DFT results

crystal	space group	system	theory	remark	result	experiment
orthorhombic La-Pt compound LaPt	Cmcm	neutral La vacancy (V_La), 24-atom cell, La-rich	PET-MAD-S 1.6 (machine-learned potential)	-	formation energy 3.34 eV	-
coesite (SiO2)	-	Be substitutional on Si (Be_Si) (site 2 of 2), 1 in 8	HSE06 hybrid DFT	-	calculated widest gap near the Fermi level 5.234 eV; calculated gap between filled and empty levels 2.099 eV; net spin moment of the cell 2 μB; largest spin moment on one atom 0.463 μB	undoped SiO2 (phase not stated): band gap 9.0 eV (indirect)
orthorhombic Nb2Ni2GeSi(010) slab	Pmc2_1	21.3 Å film	DFT (PBEsol)	-	density of states within about 0.2 eV of the Fermi level 0.729 states/eV per atom	-
tetragonal Mg-Zr-Fe-Rh compound Mg2ZrFeRh4	P4/mmm	-	r2SCAN+rVV10	-	density of states within about 0.4 eV of the Fermi level 0.266 states/eV per atom; spin polarisation near the Fermi level 2.93 %; largest spin moment on one atom 3.497 μB	-
trigonal Pt-Au compound Pt7Au2(0001) slab	P-31m	6.9 Å film	DFT (PBEsol)	-	calculated band gap 0.00 eV	-
monoclinic Sc4NS	C2/m	B substitutional on N (B_N), 1 in 6	DFT (PBEsol)	-	density of states within about 0.4 eV of the Fermi level 0.675 states/eV per atom	-
monoclinic Ba2BiSbO6(010) slab	-	6.0 Å film	r2SCAN meta-GGA	-	ionization potential 5.36 eV	-
hexagonal barium silicide BaSi2	P6/mmm	Cs substitutional on Ba (Cs_Ba), 1 in 12	PBEsol+SOC	-	density of states within about 0.4 eV of the Fermi level 0.528 states/eV per atom	-
tetragonal Ta-Fe-Pd compound TaFePd14	P4/mmm	In substitutional on Pd (In_Pd) (site 4 of 5), 1 in 28	r2SCAN+rVV10	-	density of states within about 0.4 eV of the Fermi level 0.788 states/eV per atom; spin polarisation near the Fermi level -11.01 %; net spin moment of the cell 8.412 μB; largest spin moment on one atom 3.571 μB	-
tetragonal Sc-Rh-Al compound Sc3Rh2Al(110) slab	P4/mmm	6.8 Å film	r2SCAN meta-GGA	-	mean distance to the nearest neighbour 2.732 Å; distance between the film's outermost nuclei 4.730 Å; shortest distance between two atoms 2.598 Å	-
tetragonal Ti-Ni-Al compound Ti12NiAl3	P4/mmm	-	DFT (PBEsol)	-	density of states within about 0.4 eV of the Fermi level 1.225 states/eV per atom	-
La6BiSe5	C2/m	(010) surface, 13.0 Å film	r2SCAN meta-GGA	-	mean distance to the nearest neighbour 3.012 Å; distance between the film's outermost nuclei 10.99 Å; shortest distance between two atoms 2.917 Å	-
orthorhombic ZrIBr2	Amm2	-	optB88-vdW	-	calculated widest gap near the Fermi level 0.926 eV; calculated gap between filled and empty levels 0.069 eV	-
rhombohedral vanadium molybdenum fluoride VMoF6	R-3	-	HSE06 hybrid DFT	-	magnetic moment 0.62 μB/atom	-
BaCaZnIn	F-43m	neutral H interstitial, 32-atom cell, from the pure elements	SOGGA	doubtful: it includes the strain energy of another functional's geometry	formation energy -0.33 eV	-
cubic V-Ru-Zn compound VRu2Zn(110) slab	Fm-3m	8.4 Å film	HSE06 hybrid DFT	doubtful: it includes the strain energy of another functional's geometry	surface energy 2.46 J/m2	-